potassium copper phosphide KCu₄P₃ (R3̄m, No. 166) by HSE06 hybrid DFT → formation energy -0.1 eV/atom
HfZrZnIn intermetallic (P4mm, No. 99) by mBEEF → formation energy -0.3 eV/atom
Si₃CN₄ (Pm, No. 6) by RPA@r²SCAN → formation energy -0.4 eV/atom
Rb4AuBr3 (Cmmm) by PET-OMat-S (machine-learned potential) → formation energy -1.5 eV/atom
NbPt2S6 (C2/m) by optB88-vdW (remark: doubtful: it includes the strain energy of another functional's geometry) → formation energy -0.6 eV/atom
beryllium lead tin telluride BePb₂Sn₃Te₆ (C2/m, No. 12) by BEEF-vdW (remark: doubtful: it includes the strain energy of another functional's geometry) → formation energy -0.2 eV/atom
barium tin germanide BaSn₂Ge₂ (I4/mmm, No. 139) by DFT-LDA → formation energy -0.3 eV/atom
Cd₆Si₂N (Fm3̄m, No. 225) by BLYP (remark: doubtful: it includes the strain energy of another functional's geometry) → formation energy 0.5 eV/atom
magnesium cadmium zinc telluride MgCdZn₃Te₅ (R3m, No. 160) by BEEF-vdW → formation energy -0.5 eV/atom
ordered SnSe₀.₈Te₀.₂ (I4/mmm, No. 139) by HSE06 hybrid DFT → formation energy -0.4 eV/atom
vanadium copper silicide V₂CuSi (P4/mmm, No. 123) by DFT (PBEsol) → formation energy -0.3 eV/atom
cadmium gallium oxide Cd₂Ga₂O₅ (R3m, No. 160) by MACE-MPA-0+D3(BJ) (machine-learned potential) → formation energy -1.6 eV/atom